DFT results

Formula; Symmetry; Theory; Result
K2NaGaO3; Cmme, #67; r2SCAN + spin-orbit coupling; "spin-splitting energy ΔE (VB) 0.00 meV; α (VB spin splitting) 0.00 eV Å; energy separation of the spin-split conduction bands 0.00 meV; linear spin-splitting coefficient of the conduction band 0.00 eV Å"
lead fluoride sulfate; C2/c, #15; r2SCAN + spin-orbit coupling; "spin-splitting energy ΔE (VB) 0.00 meV; α (VB spin splitting) 0.00 eV Å; energy separation of the spin-split conduction bands 0.00 meV; linear spin-splitting coefficient of the conduction band 0.00 eV Å"
BaGeWO6; P-31c, #163; r2SCAN + spin-orbit coupling; "spin-splitting energy ΔE (VB) 0.00 meV; α (VB spin splitting) 0.00 eV Å; energy separation of the spin-split conduction bands 0.00 meV; linear spin-splitting coefficient of the conduction band 0.00 eV Å"
CsPaGeO5; C2/c; r2SCAN + spin-orbit coupling; "spin-splitting energy ΔE (VB) 0.00 meV; α (VB spin splitting) 0.00 eV Å; energy separation of the spin-split conduction bands 0.00 meV; linear spin-splitting coefficient of the conduction band 0.00 eV Å"
boron monoselenide; R3m, #160; r2SCAN + spin-orbit coupling; "spin-splitting energy ΔE (VB) 0.00 meV; energy separation of the spin-split conduction bands 0.00 meV"
C8H15ClN2O; P-1, #2; r2SCAN + spin-orbit coupling; "spin-splitting energy ΔE (VB) 0.00 meV; α (VB spin splitting) 0.00 eV Å; energy separation of the spin-split conduction bands 0.00 meV; linear spin-splitting coefficient of the conduction band 0.00 eV Å"
barium magnesium disilicate; C2/c, #15; r2SCAN + spin-orbit coupling; "spin-splitting energy ΔE (VB) 0.00 meV; α (VB spin splitting) 0.00 eV Å; energy separation of the spin-split conduction bands 0.00 meV; linear spin-splitting coefficient of the conduction band 0.00 eV Å"
lanthanum pentaphosphate; P1, #1; r2SCAN + spin-orbit coupling; "spin-splitting energy ΔE (VB) 0.00 meV; energy separation of the spin-split conduction bands 6 meV"
Cs3ScCl6; C2/c, #15; r2SCAN + spin-orbit coupling; "spin-splitting energy ΔE (VB) 0.00 meV; α (VB spin splitting) 0.00 eV Å; energy separation of the spin-split conduction bands 0.00 meV; linear spin-splitting coefficient of the conduction band 0.00 eV Å"
PaPdGeH; P3m1, #156; r2SCAN + spin-orbit coupling; "spin-splitting energy ΔE (VB) 32 meV; α (VB spin splitting) 0.23 eV Å; energy separation of the spin-split conduction bands 110 meV"
Cu2InAlSeS3; P1, #1; r2SCAN + spin-orbit coupling; "spin-splitting energy ΔE (VB) 2 meV; α (VB spin splitting) 0.06 eV Å; energy separation of the spin-split conduction bands 1 meV; linear spin-splitting coefficient of the conduction band 0.12 eV Å"
KNOF2; Pnma, #62; r2SCAN + spin-orbit coupling; "spin-splitting energy ΔE (VB) 0.00 meV; α (VB spin splitting) 0.00 eV Å; energy separation of the spin-split conduction bands 0.00 meV; linear spin-splitting coefficient of the conduction band 0.00 eV Å"
Ag2HgGeF8; P2/m; r2SCAN + spin-orbit coupling; "spin-splitting energy ΔE (VB) 0.00 meV; α (VB spin splitting) 0.00 eV Å; energy separation of the spin-split conduction bands 0.00 meV; linear spin-splitting coefficient of the conduction band 0.00 eV Å"
sodium hexafluoroplumbate; P-31m, #162; r2SCAN + spin-orbit coupling; "spin-splitting energy ΔE (VB) 0.00 meV; α (VB spin splitting) 0.00 eV Å; energy separation of the spin-split conduction bands 0.00 meV; linear spin-splitting coefficient of the conduction band 0.00 eV Å"
MgZrIrIn; F-43m, #216; r2SCAN + spin-orbit coupling; "spin-splitting energy ΔE (VB) 0.00 meV; energy separation of the spin-split conduction bands 10 meV; linear spin-splitting coefficient of the conduction band 0.16 eV Å"
Ba3SrBr8; I4/mmm, #139; r2SCAN + spin-orbit coupling; "spin-splitting energy ΔE (VB) 0.00 meV; α (VB spin splitting) 0.00 eV Å; energy separation of the spin-split conduction bands 0.00 meV; linear spin-splitting coefficient of the conduction band 0.00 eV Å"